Calculated properties

an unsupported 6-cation-layer ZrO2 (001) slab cleaved from the antipolar Pbca phase (indexed with a = 10.1 Å, b = 5.3 Å, c = 5.1 Å, clean slab biaxially strained by -1.5%) was studied in one-shot HSE06 on r2SCAN+rVV10 orbitals and geometries (remark: not checked against measurements; the k-mesh can miss a band edge), where its VBM depth below the mean vacuum level of the two faces equals 7.67 eV, its electron affinity referenced to the mean vacuum level of the two surfaces equals 2.65 eV and its calculated VBM–CBM gap (counting any surface states) equals 5.02 eV.

Within r2SCAN+rVV10, a vacuum-separated Hf0.5Zr0.5O2 (001) slab containing 12 cation planes and constructed from the non-centrosymmetric orthorhombic structure (space group Pca2_1) (c as the polar axis, Hf and Zr alternating plane by plane, 26 Å² slab cell with 1 × (F replacing O on its negative face plus F⁻ added on its positive face)) (remark: the same calculation in HSE06 missed its lab check; the k-mesh can miss a band edge) is found to have an IE from the bulk valence band edge (P⁺ face) of 6.92 eV and an ionization energy from the bulk VBM at the negative polar surface of 7.37 eV.